{"compound": "hydroxylated α-cristobalite SiO2(101) (single silanols, 4.9 OH/nm²)", "system": "band of the rock of CH3 bonded to N (mixed with the bend of OH bonded to Si; antisymmetric N-C stretch of CH3 bonded to N; the 3rd highest in wavenumber of 3 such; one mode per cell) at the reacting site after the step O-H* + Mo(NMe2)4 → O-Mo(NMe2)3* + HNMe2, cell area 1.6 nm²", "method": "GGA-PBEsol", "remark": "not checked against measurements; the product may have lower forms; rough, from few k-points", "absolute IR intensity A per cell (E ∥ surface, both directions summed) [km/mol]": 5.3}
{"compound": "a-Al2O3 surface at a coverage of 7.2 OH/nm²", "system": "band of the Al-O stretch of OH bonded to Al and Hf (one mode per cell) at the reacting site after the step O-H* + HfCl4 → O-HfCl3* + HCl, cell area 1.1 nm²", "method": "GGA-PBEsol", "remark": "not checked against measurements; one small patch, and a learned potential made the glass; other bonds also changed, which the equation doesn't show; the product may have lower forms; rough, from few k-points", "absolute IR intensity A per cell (E ∥ surface, both directions summed) [km/mol]": 210}
{"compound": "β-Si3N4(0001) with 6.0 NH2/nm² and 6.0 NH/nm²", "system": "band of the antisymmetric Si-N stretch of NH bonded to two Si (one mode per cell) at the reacting site before the step N-H* + Hf(NMe2)4 → N-Hf(NMe2)3* + HNMe2, cell area 1.5 nm²", "method": "GGA-PBEsol", "remark": "not checked against measurements; less sure, as it couples to atoms that were held; rough, from few k-points", "absolute IR intensity A per cell (E ∥ surface, both directions summed) [km/mol]": 450}
{"compound": "clean (2 × 1) Ge(001) surface", "system": "band of the symmetric Si-Cl stretch of Cl bonded to Si (one mode per cell) at the reacting site after the step SiH2Cl2(g) → SiHCl2* + H* (at the two atoms of one dimer (bare Ge and bare Ge)), cell area 2.6 nm²", "method": "rev-vdW-DF2", "remark": "not checked against measurements; the product may have lower forms", "integrated IR absorption intensity per cell, polarised along the surface normal [km/mol]": 37}